Simulation summary

tungsten/cadmium selenide (000-1) Schottky junction
functional: r²SCAN with HSE06 band edges
remark: this method failed a lab check: a barrier's change between two contacts on one III–V crystal; this method failed a lab check: a barrier's change between two nitrides or other such compounds on Si or Ge
φ_Bn: 0.466 eV
φ_Bp: 0.948 eV